First-principles data

Crystal & Case & Method & Remark & Result \\
\hline
bare ruthenium(0001) & reaction AcOH → C2H3O2* + H* (by C-H scission; AcOH = acetic acid), 1.01 nm² periodic slab model & rev-vdW-DF2//r2SCAN+rVV10 & r2SCAN+rVV10 missed its lab check on barriers & energy barrier with respect to the adsorbed state 0.51 eV; transition-state energy relative to the separated reactants -0.41 eV \\
In-Ga-Zn oxide (amorphous, 3:1:2 metal atomic ratio) & O atom (neighbours Zn at 2.00 Å (which has 4 O), In at 2.12 Å (5 O), In at 2.16 Å (4 O), Zn at 2.49 Å (5 O); 2.7 Å from the defect) at an O vacancy (charge +1; the missing O was bonded to 3 In and 1 Zn; nearest metals Zn at 1.7 Å, In at 2.1 Å, In at 2.4 Å, In at 2.7 Å and In at 3.4 Å) & LAK on r2SCAN geometries & not checked against measurements; a learned potential made the glass; it may ionize in a larger cell; this form is never the stable one in HSE06 & ¹⁷O isotropic hyperfine coupling constant -61.5 MHz; oxygen-17 principal hyperfine parameter A of smallest magnitude -45.8 MHz; ¹⁷O hyperfine principal value (intermediate in magnitude) -46.0 MHz; principal ¹⁷O HFCC (largest in magnitude) -92.8 MHz \\
Rh(cod)Cp adsorbed on Rh(111) precovered with 10.2 H per nm² & 1.57 nm² cell, cod: 1,5-cyclooctadiene & rev-vdW-DF2 & - & d$_{min}$(C–Rh), adsorbate C to surface Rh 2.17 angstrom; maximum Rh-C bond length within the adsorbate 2.40 angstrom; longest C-C bond length in the adsorbate 1.54 angstrom \\
MoCl(NH$_{2}$)⁺ → NH$_{2}$⁺ + MoCl (gas phase) & - & ωB97M-V//ωB97X-D3(BJ) & not checked against measurements & 0 K dissociation energy 6.80 eV \\